Computed values

According to HSE06 on r²SCAN geometries, bismuth-doped 4H-SiC (P6_3mc) containing 3.0×10²¹ cm⁻³ of substitutional Bi_Si (6.25% of that sublattice) (periodically repeated neutral dopants, k site coordinated by 4 C, r2SCAN lattice constants of the pristine host, site symmetry 3m, no SOC) (remark: not checked against measurements; another form is close in energy, and other methods may prefer it) has a rigid-band EF − E_CBM of the pure host at equal electron concentration of 0.547 eV and a Fermi-level DOS of the undoped crystal in the rigid-band approximation (RBA) at the same electron density n of 1.1e+22 per eV per cm³.

At the r2SCAN level, In₂O₃ in the Ia-3 structure with 3.12% substitution of In by W (9.5×10²⁰ cm⁻³) (charge-neutral periodic doping, site bonded to 6 oxygen atoms, cell fixed to the undoped r2SCAN lattice, dopant site symmetry 2, no spin-orbit interaction) (remark: not checked against measurements; another form is close in energy, and other methods may prefer it) shows a penetration of the Fermi level into the conduction band of 1.182 eV.

At the LAK on r²SCAN geometries level, rhombohedral (R3m) InGaZnO₄ in which 6.25% of the Ga is replaced by Si ([Si] = 7.7×10²⁰ cm⁻³) (crystalline, Ga and Zn in distinct layers, ordered neutral dopants, lattice constants fixed at pristine r2SCAN values, SOC neglected) (remark: not checked against measurements) shows a penetration of the Fermi level into the conduction band of 0.971 eV.

At the r2SCAN level, 4H-SiC (P63mc) with P on 2.08% of the C sites (1.0×10²¹ cm⁻³) (periodic array of neutral dopants, site beside 4 Si (hexagonal), at the undoped r2SCAN lattice, site symmetry 3m, no spin-orbit coupling) (remark: not checked against measurements; another form is close in energy, and other methods may prefer it) shows a rigid-band EF − E_CBM of the pure host at equal electron concentration of 0.331 eV and a Fermi-level DOS of the undoped crystal in the rigid-band approximation (RBA) at the same electron density n of 6.6e+21 per eV per cm³.

According to LAK on r²SCAN geometries, Si₃Ge (P-4m2) doped with 1.9×10²⁰ cm⁻³ phosphorus (1.56% of the Ge sites) (ordered alloy phase, periodic dopants in the neutral charge state, undoped r2SCAN lattice vectors, spin-orbit effects omitted) (remark: not checked against measurements) has a rigid-band EF − E_CBM of the pure host at equal electron concentration of 0.202 eV and a Fermi-level DOS of the undoped crystal in the rigid-band approximation (RBA) at the same electron density n of 2.4e+21 per eV per cm³.

At the r2SCAN level, antimony-doped Si₃Ge (P-4m2) containing 2.5×10²⁰ cm⁻³ of substitutional Sb_Ge (2.08% of that sublattice) (ordered alloy phase, periodic dopants in the neutral charge state, undoped r2SCAN lattice vectors, spin-orbit effects omitted) (remark: not checked against measurements; the sampled k-points may miss some valleys) shows an electron Fermi energy (EF − Ec) with the donors replaced by host atoms and their electrons compensated by jellium of 0.252 eV.

According to TASK on r²SCAN geometries, P-doped SiGe (F-43m, 2.2×10²⁰ cm⁻³, 0.926% of Si sites substituted) (ordered alloy phase, periodic dopants in the neutral charge state, undoped r2SCAN lattice vectors, spin-orbit effects omitted) (remark: not checked against measurements) has a rigid-band EF − E_CBM of the pure host at equal electron concentration of 0.104 eV and a Fermi-level DOS of the undoped crystal in the rigid-band approximation (RBA) at the same electron density n of 3.1e+21 per eV per cm³.

At the LAK on r²SCAN geometries level, ZnO:Y (P63mc, [Y] = 2.6×10²¹ cm⁻³, 6.25% of Zn sites) (without spin-orbit coupling, periodic arrangement of neutral dopant atoms, undoped bulk r2SCAN cell dimensions) (remark: not checked against measurements) shows an electron Fermi energy (EF − Ec) with the donors replaced by host atoms and their electrons compensated by jellium of 1.746 eV.

According to HSE06 on r²SCAN geometries, Ge-doped InAs (F-43m, 6.6×10²⁰ cm⁻³, 3.7% of In sites substituted) (periodic impurity array (q = 0), undoped r2SCAN+rVV10 latt. params., w/o SOC) (remark: not checked against measurements) has a rigid-band EF − E_CBM of the pure host at equal electron concentration of 1.391 eV and a Fermi-level DOS of the undoped crystal in the rigid-band approximation (RBA) at the same electron density n of 3.3e+21 per eV per cm³.

At the LAK on r²SCAN geometries level, Bi-doped SiGe (F-43m, 3.7×10²⁰ cm⁻³, 1.56% of Ge sites substituted) (ordered alloy phase, periodic dopants in the neutral charge state, undoped r2SCAN lattice vectors, spin-orbit effects omitted) (remark: not checked against measurements) shows a penetration of the Fermi level into the conduction band of 0.116 eV.

According to TASK on r²SCAN geometries, β-Ga₂O₃ (C2/m) with substitutional Ge_Ga at a concentration of 1.6×10²¹ cm⁻³ (4.17% of Ga sites) (ordered neutral dopants, site CN = 4 (O neighbors), undoped-host lattice (r2SCAN), site sym. m, w/o SOC) (remark: not checked against measurements; another form is close in energy, and other methods may prefer it) has an electron Fermi energy (EF − Ec) with the donors replaced by host atoms and their electrons compensated by jellium of 1.288 eV.

According to r2SCAN, SiGe (F-43m) with P on 3.12% of the Ge sites (7.3×10²⁰ cm⁻³) (ordered alloy, periodic array of neutral dopants, at the undoped r2SCAN lattice, no spin-orbit coupling) (remark: not checked against measurements) has a rigid-band EF − E_CBM of the pure host at equal electron concentration of 0.234 eV and a Fermi-level DOS of the undoped crystal in the rigid-band approximation (RBA) at the same electron density n of 4.9e+21 per eV per cm³.

At the TASK on r²SCAN geometries level, heavily antimony-doped 3C-SiC (F-43m, doping concentration 1.5×10²¹ cm⁻³, 3.12% C-site substitution) (without spin-orbit coupling, periodic arrangement of neutral dopant atoms, undoped bulk r2SCAN cell dimensions) (remark: not checked against measurements; the Fermi level is uncertain) shows a penetration of the Fermi level into the conduction band of 0.512 eV.

At the LAK on r²SCAN geometries level, InP (F-43m) with Se on 1.56% of the P sites (3.1×10²⁰ cm⁻³) (periodic array of neutral dopants, at the undoped r2SCAN+rVV10 lattice, no spin-orbit coupling) (remark: not checked against measurements) shows a rigid-band EF − E_CBM of the pure host at equal electron concentration of 0.729 eV and a Fermi-level DOS of the undoped crystal in the rigid-band approximation (RBA) at the same electron density n of 2.4e+21 per eV per cm³.

According to r2SCAN, heavily S-doped GaN (P6₃mc) at a doping level of 6.1×10²⁰ cm⁻³ (1.39% of N replaced) (without spin-orbit coupling, periodic arrangement of neutral dopant atoms, undoped bulk r2SCAN cell dimensions) (remark: not checked against measurements) has a rigid-band EF − E_CBM of the pure host at equal electron concentration of 0.968 eV and a Fermi-level DOS of the undoped crystal in the rigid-band approximation (RBA) at the same electron density n of 1.3e+21 per eV per cm³.

According to r2SCAN, crystalline GaAs (F-43m) containing 6.25 Se_As impurities per hundred As sites (1.4×10²¹ cm⁻³) (without spin-orbit coupling, periodic arrangement of neutral dopant atoms, undoped bulk r2SCAN cell dimensions) (remark: not checked against measurements; the sampled k-points may miss some valleys) has an electron Fermi energy (EF − Ec) with the donors replaced by host atoms and their electrons compensated by jellium of 0.868 eV.

According to HSE06 on r²SCAN geometries, In₂O₃ in the Ia-3 structure with 2.08% substitution of O by F (9.5×10²⁰ cm⁻³) (without spin-orbit coupling, periodic arrangement of neutral dopant atoms, undoped bulk r2SCAN cell dimensions) (remark: not checked against measurements) has a rigid-band EF − E_CBM of the pure host at equal electron concentration of 1.201 eV and a Fermi-level DOS of the undoped crystal in the rigid-band approximation (RBA) at the same electron density n of 1.5e+21 per eV per cm³.

According to LAK on r²SCAN geometries, Si₃Ge (P-4m2) doped with 3.8×10²⁰ cm⁻³ phosphorus (3.12% of the Ge sites) (ordered alloy phase, periodic dopants in the neutral charge state, undoped r2SCAN lattice vectors, spin-orbit effects omitted) (remark: not checked against measurements; the sampled k-points may miss some valleys) has a penetration of the Fermi level into the conduction band of 0.262 eV.

According to HSE06 on r²SCAN geometries, crystalline InAs (F-43m) containing 6.25 Si_In impurities per hundred In sites (1.1×10²¹ cm⁻³) (periodic impurity array (q = 0), undoped r2SCAN+rVV10 latt. params., w/o SOC) (remark: not checked against measurements; the sampled k-points may miss some valleys) has an electron Fermi energy (EF − Ec) with the donors replaced by host atoms and their electrons compensated by jellium of 1.519 eV.

According to TASK on r²SCAN geometries, P-doped SiGe (F-43m, 3.7×10²⁰ cm⁻³, 1.56% of Si sites substituted) (ordered alloy phase, periodic dopants in the neutral charge state, undoped r2SCAN lattice vectors, spin-orbit effects omitted) (remark: not checked against measurements) has a rigid-band EF − E_CBM of the pure host at equal electron concentration of 0.148 eV and a Fermi-level DOS of the undoped crystal in the rigid-band approximation (RBA) at the same electron density n of 3.6e+21 per eV per cm³.

According to TASK on r²SCAN geometries, R3m InGaZnO₄ with 25% of the In atoms replaced by Ti (3.1×10²¹ cm⁻³) (crystalline, Ga and Zn in distinct layers, ordered neutral dopants, lattice constants fixed at pristine r2SCAN values, SOC neglected) (remark: not checked against measurements; dopant states pin the Fermi level, so the carrier count is an estimate) has a penetration of the Fermi level into the conduction band of 0.377 eV.

According to TASK on r²SCAN geometries, 4H-SiC (space group P6₃mc) with 1.56% of the Si atoms replaced by As (7.6×10²⁰ cm⁻³) (periodically repeated neutral dopants, k site coordinated by 4 C, r2SCAN lattice constants of the pristine host, site symmetry 3m, no SOC) (remark: not checked against measurements; another form is close in energy, and other methods may prefer it) has a penetration of the Fermi level into the conduction band of 0.313 eV.

According to TASK on r²SCAN geometries, ZnO (P63mc) with Hf on 6.25% of the Zn sites (2.6×10²¹ cm⁻³) (periodic array of neutral dopants, at the undoped r2SCAN lattice, no spin-orbit coupling) (remark: not checked against measurements) has an electron Fermi energy (EF − Ec) with the donors replaced by host atoms and their electrons compensated by jellium of 2.439 eV.

According to TASK on r²SCAN geometries, R3m InGaZnO₄ with 11.1% of the Ga atoms replaced by Zr (1.4×10²¹ cm⁻³) (crystalline, Ga and Zn in distinct layers, ordered neutral dopants, lattice constants fixed at pristine r2SCAN values, SOC neglected) (remark: not checked against measurements) has an electron Fermi energy (EF − Ec) with the donors replaced by host atoms and their electrons compensated by jellium of 1.262 eV.